First-principles data

revTPSS run on TiRu₂IrO₈ (space group Cmm2) finished: density of states within about 0.4 eV of the Fermi energy = 0.526 states/eV per atom